First-principles data

C-type lanthanum oxide, interstitial H (H_i)
functional: r²SCAN with HSE06 band edges
remark: a lower state may be missing; a charge may not be stable; a further charge may be stable
highest stable charge state: 1 e
minimum stable charge state: -1 e

O-covered Al(110) at a coverage of 8.9 O atoms/nm², starting from the clean surface, reaction H2O(g) → O(surface) + H2(g), 0.90 nm² surface cell
functional: rev-vdW-DF2//r²SCAN+rVV10
remark: r2SCAN+rVV10 missed its lab check; a rebuilt layer, which a real surface needn't reach
mean energy of reaction for building up this coverage from zero: -2.23 eV

the aqueous cleavage of the Ge-H bond of Ge(SiH3)2(OH)-H (a cluster model of SiGe) by water, 3 further explicit waters, in pure water, direct path with no adduct
functional: r²SCAN-D4/SMD//B3LYP-D4
remark: this method missed its lab check; the change with temperature is unreliable; ωB97M-V's barriers for Ge and SiGe are far above those from measured etch rates
log10(k_Eyring/s⁻¹) per bond at 80 °C in pure water: -9.0
log10(k_Eyring/s⁻¹) per bond at 160 °C in pure water: -6.6

GaAs (gallium arsenide) (F-43m), Ge replacing Ga at the coherent twin interface with (111) twin plane, rotational twin, charge state +1
functional: r²SCAN (VASP)
germanium Bader net charge at the nearest site to the fault plane: 0.5 e
d_min(Ge–As) at the site closest to the fault plane: 2.463 Å
Ge off-site displacement (site nearest the fault plane): 0.00 Å
Bader charge on Ge in the bulk-like region far from the fault: 0.5 e
shortest nearest-neighbour distance d(Ge–As) at a site remote from the fault: 2.461 Å
off-site shift Δr(Ge) at a site remote from the fault: 0.01 Å

aqueous-phase Si–N bond cleavage by H2O, aided by F⁻, in the SiN_x model cluster Si(NH2)2F-NHSiH3, 1 M etchant, 3 more waters treated explicitly, associative channel
functional: ωB97M-V/C-PCM//B3LYP-D4
remark: this method missed its lab check
G(reactant complex) − G(separated reactants) at 25 °C: 27.2 kJ mol⁻¹
Gibbs free energy of the first transition state (Si-O bond formation and H transfer) relative to the separated reactants at 25 °C: 65.4 kJ mol⁻¹
G_rel of the 1st intermediate (adduct, T = 25 °C, referenced to separated reactants): 37.6 kJ mol⁻¹
Gibbs energy ΔG at 25 °C of transition state 2 (2 hydrogen transfers) referenced to infinitely separated reactants: 50.2 kJ mol⁻¹
Gibbs free energy of the second intermediate (adduct) relative to the separated reactants at 25 °C: -12.1 kJ mol⁻¹
relative free energy of TS3 (2 H transfers, 25 °C, isolated reactants = 0): 61.2 kJ mol⁻¹

amorphous HfO2 film surface with an areal OH density of 6.7/nm², reaction O-H* + Hf(NEtMe)4 → O-Hf(NEtMe)3* + HNEtMe (Hf(NEtMe)4 = tetrakis(ethylmethylamido)hafnium) at a full inhibitor layer of acetic acid (bound by AcOH + OH* → C2H3O2* + H2O; 6.7 per nm²), less one molecule per cell,, 1.19 nm² supercell, gas pressure 10 Pa
functional: transition-state theory on HSE06-D3(BJ)//r²SCAN+rVV10
remark: not checked against measurements; a surface atom is drawn up, over an unknown barrier; crowded by its periodic images; from a constrained structure, not a true saddle; one patch of a glass that a learned potential made; the separated products may be too high; the true top may be higher; with estimated vibrations
log10 of the net rate per site in s⁻¹ at 150 °C, for this reaction in the absence of competing ones: -9.5
log10 of the net rate per site in s⁻¹ at 250 °C, for this reaction in the absence of competing ones: -9.1
log10 of the net rate per site in s⁻¹ at 350 °C, for this reaction in the absence of competing ones: -8.8

elementary step CNH* + * → CN* + H* on Mo(111)
functional: RPBE//rev-vdW-DF2
energy barrier for the surface reaction from the adsorbed initial state: 0.96 eV

Σ93 (825)[11-2] symmetric tilt grain boundary in fcc Ir
functional: DFT-PBEsol
remark: not checked against measurements
work of separation, W_sep: 4.84 J m-2

OH-covered a-InGaZnO4 with 6.9 OH nm⁻², reaction O-H* + O-Hf(NEtMe)3* → (O)2Hf(NEtMe)2* + HNEtMe (later ligand exchange; following O-H* + Hf(NEtMe)4 → O-Hf(NEtMe)3* + HNEtMe; the grafted Hf is bonded to two O of the surface), 1.16 nm² surface cell
functional: HSE06-D3(BJ)//r²SCAN+rVV10
remark: not checked against measurements; may be largely strain; one patch of a glass that a learned potential made; other bonds change too
ΔE to the non-interacting products (reaction energy): 2.34 eV
desorption energy of the volatile product: 2.34 eV

gaseous InMe2(SiMe3)
functional: PBE0-D3(BJ)
distance from the central In to the ligand C atom: 2.173 Å
distance from the central In to the ligand Si atom: 2.593 Å
intrinsic atomic orbital (IAO) charge of the central In atom: 0.72 e
q_Bader(In), central atom: 0.93 e

polar Pca2₁ Hf0.5Zr0.5O2 containing Pb on 3.12% of cation sites together with compensating O-site vacancies on 1.56% of O sites, at zero stress, single quasirandom Zr16Hf15PbO63 supercell without domain walls, tensor axes: 1 long axis, 3 along P (P = 0 in fluorite)
functional: DFT-PBEsol
remark: not checked against measurements
C11: 358 GPa
C22: 357 GPa
C33: 355 GPa
C23: 118 GPa
C13: 108 GPa
C12: 137 GPa

the reaction AlH(CH3)2Cl* → AlH(CH3)Cl* + CH3* on Al-terminated Al3Ta(110)
functional: rev-vdW-DF2
remark: this method puts whole depositions too far uphill
reaction energy for separately adsorbed reactants and products: -0.33 eV